First-principles data

r2SCAN+U run on CsFeSi2O6 (P1) finished: density = 3.43 g/cm³